First-principles data

crystal	space group	theory	calculated band gap [eV]
Nb5Ga2C3	R-3m	PBEsol	0.0